Calculated properties

formula & symmetry & system & functional & result \\
\hline
rhombohedral Bi$_2$MnTe$_4$ & R$\bar{3}$m, #166 & - & r2SCAN+rVV10 & net spin moment 0.71 μB per atom \\
(11$\bar{2}$0) rhombohedral COV$_2$ surface & R$\bar{3}$m, #166 & d$_{slab}$ = 4.4 Å & DFT (PBEsol) & mean nearest-neighbor separation 1.971 angstrom; z$_{max}$ − z$_{min}$ of the slab's atomic positions 3.059 angstrom; shortest interatomic distance 1.939 angstrom \\